DFT results

With MACE-MPA-0 (machine-learned potential), we obtain for the (010) surface of PtNiGeSi in P2$_1$/m (7.1-Å-thick slab) a specific surface energy of 1.32 J m⁻².
Calculations on the (001) surface of orthorhombic nickel monogermanide (8.6-Å-thick slab) with LDA (remark: doubtful: it includes the strain energy of another functional's geometry) yield a specific surface energy of 1.92 J m⁻².